MoCuLiO$_{4}$ [I-4] was studied in HSE06, where its calculated lowest direct bandgap equals 2.45 eV.
Within r²SCAN, Cu$_{3}$Li$_{2}$NaO$_{6}$ [C2/m] is found to have a calculated lowest direct bandgap of 1.09 eV.